DFT results

Within Boltzmann equation in r²SCAN+U, Pb2Mn2CrO9 (P-1) (remark: without scattering by spins) is found to have a maximum-to-minimum directional phonon thermal conductivity ratio at 300 K from r²SCAN+U of 6.85, a smallest eigenvalue of the κ$_{lat}$ tensor (r2SCAN+U, T = 300 K) of 0.38 W/m·K and a r2SCAN+U BTE lattice thermal conductivity κ$_{lat}$ at 300 K, averaged over x, y and z of 1.48 W/m·K. orthorhombic Nb$_{2}$CuO$_{6}$ was studied in Boltzmann equation in r²SCAN+U (remark: without scattering by spins), where its maximum-to-minimum directional phonon thermal conductivity ratio at 300 K from r²SCAN+U equals 1.53, its smallest eigenvalue of the κ$_{lat}$ tensor (r2SCAN+U, T = 300 K) equals 3.35 W/m·K and its r2SCAN+U BTE lattice thermal conductivity κ$_{lat}$ at 300 K, averaged over x, y and z equals 4.47 W/m·K. Within Boltzmann equation in r²SCAN+U, FeMnSiO$_{4}$ (Pnma) (remark: without scattering by spins) is found to have a maximum-to-minimum directional phonon thermal conductivity ratio at 300 K from r²SCAN+U of 2.04, a smallest eigenvalue of the κ$_{lat}$ tensor (r2SCAN+U, T = 300 K) of 2.31 W/m·K and a r2SCAN+U BTE lattice thermal conductivity κ$_{lat}$ at 300 K, averaged over x, y and z of 3.81 W/m·K. Within Boltzmann equation in r²SCAN+U, SnFeMg$_{30}$O$_{32}$ (P4/mmm) (remark: without scattering by spins) is found to have a maximum-to-minimum directional phonon thermal conductivity ratio at 300 K from r²SCAN+U of 1.2, a smallest eigenvalue of the κ$_{lat}$ tensor (r2SCAN+U, T = 300 K) of 8.54 W/m·K and a r2SCAN+U BTE lattice thermal conductivity κ$_{lat}$ at 300 K, averaged over x, y and z of 9.10 W/m·K. Ni$_{5}$Na$_{4}$O$_{10}$ (P$\bar{1}$) was studied in Boltzmann equation in r²SCAN+U (remark: without scattering by spins), where its maximum-to-minimum directional phonon thermal conductivity ratio at 300 K from r²SCAN+U equals 2.3, its smallest eigenvalue of the κ$_{lat}$ tensor (r2SCAN+U, T = 300 K) equals 4.67 W/m·K and its r2SCAN+U BTE lattice thermal conductivity κ$_{lat}$ at 300 K, averaged over x, y and z equals 8.37 W/m·K. Within Boltzmann equation in r²SCAN+U, Fe$_{2}$BaO$_{4}$ (Cmc2$_{1}$) (remark: without scattering by spins) is found to have a maximum-to-minimum directional phonon thermal conductivity ratio at 300 K from r²SCAN+U of 1.21, a smallest eigenvalue of the κ$_{lat}$ tensor (r2SCAN+U, T = 300 K) of 2.08 W/m·K and a r2SCAN+U BTE lattice thermal conductivity κ$_{lat}$ at 300 K, averaged over x, y and z of 2.28 W/m·K. Within Boltzmann equation in r²SCAN+U, ZnTiVP$_{3}$O$_{12}$ (R3c) (remark: without scattering by spins) is found to have a maximum-to-minimum directional phonon thermal conductivity ratio at 300 K from r²SCAN+U of 1.1, a smallest eigenvalue of the κ$_{lat}$ tensor (r2SCAN+U, T = 300 K) of 1.70 W/m·K and a r2SCAN+U BTE lattice thermal conductivity κ$_{lat}$ at 300 K, averaged over x, y and z of 1.79 W/m·K. Within Boltzmann equation in r²SCAN+U, wurtzite CoO (remark: without scattering by spins) is found to have a maximum-to-minimum directional phonon thermal conductivity ratio at 300 K from r²SCAN+U of 1.14, a smallest eigenvalue of the κ$_{lat}$ tensor (r2SCAN+U, T = 300 K) of 52.73 W/m·K and a r2SCAN+U BTE lattice thermal conductivity κ$_{lat}$ at 300 K, averaged over x, y and z of 55.12 W/m·K.